Q: What does ωB97M-V//r2SCAN+rVV10 give for the etch step (*O)3SiF + HF(g) + H2O(g) → (*O)2SiF2 + *OH + H2O(g) (HF breaking the Si-O back bond, with H2O as the proton's relay; biaxially strained by +4%) on hydroxylated α-cristobalite SiO2(101) with 4.9 single silanols per nm² (1.76 nm² cell) (remark: not checked against measurements)?
A: The E_coads of both molecules before reaction (negative if bound) is -1.25 eV, the reaction energy ΔE = E(separated products) − E(separated reactants) is -0.31 eV, the ΔE (separated reactants → separated products, best site) is -0.46 eV, the reaction energy before product desorption, relative to the separated reactants is -0.94 eV and the energy of the desorbed gaseous product relative to its adsorbed state is 0.63 eV.